Formula & Space group & Case & Functional & Remark & Volume [Å³/atom] \\
\hline
Cu4Zn5 & I4/mmm & -1% biaxial strain in the (001) plane & PET-MAD-S 1.6 (machine-learned potential) & doubtful: it relaxed to a cell whose proportions differ from the given one's by over 8% & 13 \\
Br4CuIn & I-4 & - & AM05 & - & 33 \\